Computed values

Compound & Symmetry & Method & Remark & Result \\
\hline
InCu₃O₂ & #3 & PBE & - & unit cell dimension b 4.394 Å; lattice constant c 9.691 Å; ρ_calc 5.779 g/cm3; mean nearest-neighbour distance 1.942 Å; lattice angle β of the conventional cell 101.6 ° \\
ZrSiN₂O & #9 & LDA & doubtful & unit cell dimension b 5.632 Å \\
SnGeF8 & C2/m & PBE+D3(BJ) & - & unit cell dimension b 4.021 Å; lattice constant c 7.973 Å; ρ_calc 4.339 g/cm3; mean nearest-neighbour distance 1.869 Å; lattice angle β of the conventional cell 115.6 ° \\